{"compound": "AuBiOSe", "space_group": "P4/nmm", "system": "same cell size and shape as AgBiOSe", "method": "r2SCAN+D3(BJ)", "softest optical mode frequency at q = 0 (negative if unstable) [cm^-1]": -93.53}
{"compound": "Rh3PtGa2", "space_group": "P2/m", "system": "biaxially strained by +3% in the (001) plane", "method": "DFT (r2SCAN)", "softest optical mode frequency at q = 0 (negative if unstable) [cm^-1]": 61.47}
{"compound": "KClF6", "space_group": "R-3", "system": "+2.25% uniaxial deformation along [11-20], cell otherwise fixed", "method": "DFT (r2SCAN)", "softest optical mode frequency at q = 0 (negative if unstable) [cm^-1]": 55.50, "⟨ε∞⟩": 2.439, "orientationally averaged refractive index in the long-wavelength limit": 1.562}
{"compound": "B2 PdCu", "space_group": "Pm-3m", "system": "-1.5% (111) biaxial strain, out-of-plane dimension fixed", "method": "PET-OMAD-S (machine-learned potential)", "softest optical mode frequency at q = 0 (negative if unstable) [cm^-1]": 225.5}
{"compound": "CdIn2SiO6", "space_group": "R3", "system": "biaxially strained by +2.25% in the (0001) plane", "method": "r2SCAN+D4", "softest optical mode frequency at q = 0 (negative if unstable) [cm^-1]": 100.1, "⟨ε∞⟩": 4.327, "orientationally averaged refractive index in the long-wavelength limit": 2.080, "optical birefringence (extraordinary minus ordinary)": -0.085}
{"compound": "Ag8CuNi", "space_group": "Cmmm", "system": "biaxially strained by +1.5% in the (001) plane", "method": "DFT-PBEsol", "softest optical mode frequency at q = 0 (negative if unstable) [cm^-1]": 64.65}
{"compound": "Sr2CoO3", "space_group": "Immm", "method": "CHGNet 0.3.0 (machine-learned potential)", "softest optical mode frequency at q = 0 (negative if unstable) [cm^-1]": 88.89}
{"compound": "PbMg2ZnSe4", "space_group": "Pm", "method": "DFT-PBEsol", "softest optical mode frequency at q = 0 (negative if unstable) [cm^-1]": 26.56, "⟨ε∞⟩": 7.180, "orientationally averaged refractive index in the long-wavelength limit": 2.680}